Calculated properties

| compound | space group | system | functional | remark | substitution energy E_sub [eV] |
|---|---|---|---|---|---|
| Hf2Ru6C | Fm-3m, cubic | B-on-C substitution, substituted fraction x = 1/4 | PBEsol | - | -0.24 |
| WPt | Amm2, orthorhombic | Ir-on-Pt substitution (next to 4 Pt and 8 W), substituted fraction x = 1/18 | BEEF-vdW | doubtful: it includes the strain energy of another functional's geometry | -0.02 |